GGA-PBE gives HfO2 (P42/nmc, tetragonal) a total energy with respect to the Pca21 structure of 27.35 meV/atom.

GGA-PBE gives In2PAs (P-4m2) a total energy with respect to the Pca21 structure of -118.5 meV/atom.